First-principles data

Crystal  Symmetry  Case  Functional  Result
monoclinic Pt₃Si  -  under biaxial strain of -2% in the (100) plane  r²SCAN  longest Si–neighbour distance in the first coordination sphere 2.559 Å; lattice strain Δd/d0 of the (100) planes 2.516 %
Zn2Si2PSb2As  C2  +3% biaxial strain in the (001) plane  HSE06  longest Si–neighbour distance in the first coordination sphere 2.596 Å; lattice strain Δd/d0 of the (001) planes -2.025 %
orthorhombic SiI₃At  Pmn2₁, No. 31  -  HSE06+D3  longest Si–neighbour distance in the first coordination sphere 2.523 Å
orthorhombic Mn₅Co₆Si  Immm, No. 71  under biaxial strain of +4.5% in the (001) plane  PBEsol  longest Si–neighbour distance in the first coordination sphere 2.524 Å; lattice strain Δd/d0 of the (001) planes -3.155 %
monoclinic Si₃Ge₄  C2/m, No. 12  1 GPa  r²SCAN  longest Si–neighbour distance in the first coordination sphere 2.398 Å; volume change -1.166 %
SnGe2Si2  Imm2  +1.5% uniaxial strain along [100]  r²SCAN  longest Si–neighbour distance in the first coordination sphere 2.577 Å; mean transverse strain ε_trans -0.308 %
UCo2Si2  Fmmm  +2% biaxial strain in the (001) plane  PBEsol  longest Si–neighbour distance in the first coordination sphere 2.349 Å; lattice strain Δd/d0 of the (001) planes -2.466 %
orthorhombic NbW₂Ge₂Si₄  Fmm2, No. 42  -1.5% axial strain in the [010] direction  r²SCAN  longest Si–neighbour distance in the first coordination sphere 2.708 Å; mean transverse strain ε_trans 0.295 %